Computed values

Crystal & Symmetry & Case & Theory & Remark & Result & experiment \\
\hline
ordered BaZr$_{0.5}$Ti$_{0.5}$O$_{3}$ & No. 123 & at p = 4 GPa & rigid-ion Morse (force field) & - & average volume per atom 13.5 Å3/atom & - \\
ordered Mo$_{0.5}$W$_{0.5}$O$_{3}$ & No. 99 & under biaxial strain of -1.2% in the (110) plane & WC & doubtful: the gap is so narrow that the bands may be inverted & electron band mass 0.39 m_0 & - \\
scandium gallium aluminum nitride (ScGaAlN$_{3}$) & No. 107 & under biaxial strain of -1% in the (001) plane & DFT-LDA & - & average volume per atom 9.4 Å3/atom & - \\
Sr$_{2}$GaMnO$_{5}$F & No. 47 & strained +4.5% in shear between [100] and [001] & DFT (PBEsol) & not the ground state & calculated bandgap energy 0.00 eV & - \\
niobium titanium sulfide (NbTiS$_{4}$) & No. 31 & - & DFT (PBEsol) & - & calculated bandgap energy 0.00 eV & - \\
ordered NiGa$_{0.5}$Al$_{0.5}$ & No. 123 & - & PW91 & - & N(E) within ~0.2 eV of E$_{F}$ 0.425 states/eV per atom; average electron speed at the Fermi level 6.930 10⁵ m/s & - \\
TaNbO5 & Pmm2 & -1% biaxial strain in the (100) plane & HSE06@PBE & - & calculated bandgap energy 3.83 eV & - \\
potassium bismuth titanium oxide (KBiTi$_{2}$O$_{6}$) & No. 38 & - & SevenNet-l3i5 (machine-learned potential) & - & average volume per atom 12.7 Å3/atom & - \\
Ge2SiC & Pmm2 & at 7.5 GPa & rSCAN & - & N(E) within ~0.4 eV of E$_{F}$ 0.114 states/eV per atom & - \\
cupric chloride & - & freestanding sheet, biaxial strain ε$_{∥}$ = +2% & r2SCAN meta-GGA & - & net magnetization 0.33 μB per atom & - \\
cesium indium selenide (CsIn$_{4}$Se$_{3}$) & No. 123 & - & r2SCAN meta-GGA & doubtful: it includes the strain energy of another functional's geometry & E$_{form}$ -0.38 eV per atom & - \\
germanium & - & - & r2SCAN meta-GGA & - & calculated bandgap energy 0.32 eV & - \\
magnesia & - & under biaxial strain of +2% in the (001) plane & rigid-ion Morse (force field) & - & elastic strain energy 7.068 meV/atom; average in-plane stress (tensile positive) 5.642 GPa & - \\
Zr$_{3}$Si$_{3}$N$_{8}$ & No. 159 & - & PET-OMAD-S (machine-learned potential) & without LO-TO splitting & highest Γ-point phonon frequency 933 cm⁻¹ & - \\
GeBi2Te4 & - & sheet, +1% uniaxial strain along a shortest lattice vector & DFT (PBE) & - & calculated E$_{g}$ (direct) 0.541 eV & - \\
CdF2 & P42/mnm & - & r2SCAN meta-GGA & - & electron band mass 0.45 m_0 & CdF2 (Fm-3m): electron mass = 0.4 m_e \\